First-principles data

* 4H-silicon carbide, Ni at the Si position (NiSi), 4H polytype, charge +1, spin 1/2, on the hexagonal site of Si, about Cs symmetry, nucleus: C with 3 Si at 1.90 to 1.91 Å and 1 Ni at 1.93 Å, 1.93 Å from the atom with the most spin: PBEsol on HSE06 geometries A_iso(¹³C) -0.42 MHz, anisotropic ¹³C HFC A_aniso (A∥ = A_iso + 2A_aniso) -1.80 MHz, spin density integrated over the atom's Voronoi cell 0.026 electrons